Simulation summary

BLYP gives Al2ScGaO6 in Cm, No. 8 a theoretical bandgap of 3.5 eV.